Pd4Au5Bi [C2/m] | r²SCAN | unscreened intraband plasma energy: 4.33 eV | smallest eigenvalue of the unscreened plasma frequency tensor: 4.04 eV | localized surface plasmon resonance quality factor −ε_1/ε_2 at 633 nm: 0.52 | α_s (opaque sample): 34 % | fraction of daylight transmitted by a 10-nm-thick film: 26 % | hyperbolic window width: 0.00 eV
Pd₂AlSn [P4/mmm, No. 123] | r²SCAN | ρλ figure of merit along the worst transport axis: 20.4 ×10⁻¹⁶ Ω m²
Cr₃RhIr₄ [I4/mmm, No. 139] | r²SCAN | DOS at the Fermi level: 0.73 per eV per atom
DyCoSi [Pnma] | r²SCAN | interband contribution to ε_2 at 3 eV: 14 | interband contribution to ε_2 at 5 eV: 9.7
ZrTiS₆ [Pm, No. 6] | r²SCAN+rVV10 | conduction-band mass along the layers: 0.71 m0 | electron density-of-states effective mass: 1.5 m0 | conduction band effective density of states N_c at 300 K: 4.4e+19 cm⁻³ | gap to the next-higher conduction band: 0.46 eV | effective mass of holes: 0.86 m0 | in-plane hole mass: 0.58 m0
MgZnS₂ [P4̄m2, No. 115] | r²SCAN | B_0: 68 GPa
Rb(NH3)2Cl [Ibam] | r²SCAN+rVV10 shifted to the HSE06 gap | n (E ∥ a, λ = 589 nm): 1.57 | index of refraction for b-polarized light (589 nm): 1.57 | refractive index n_c at 589 nm: 1.58
Zr2RuPtBi2 [I-42d] | r²SCAN | dE_g/dP: 55.4 meV/GPa | calculated V(dE_g/dV): -7.45 eV | calculated rate of change of the minimum vertical gap with the natural logarithm of volume: -7.45 eV | bulk modulus (K): 134 GPa
BaCu3GaS4 [P3221] | r²SCAN | Ga NQCC (absolute value): 11.7 MHz | highest Ga NQR frequency: 6.35 MHz
CaIrAl₆ [P4/mmm, No. 123] | r²SCAN | PDOS(E_F) of calcium 3d orbitals per eV per atom of Ca: 0.26 | PDOS(E_F) of iridium 5d orbitals per eV per atom of Ir: 0.27 | PDOS(E_F) of aluminum 3p orbitals per eV per atom of Al: 0.29
Y₂Ga₃Sn₃ [Pmmm, No. 47] | r²SCAN | elastic constant C44: 24.8 GPa | elastic constant C55: 31.7 GPa | elastic constant C66: 41.7 GPa
Pd3Cu5Au3 [Cm] | r²SCAN | enthalpy of formation: -0.1 eV per atom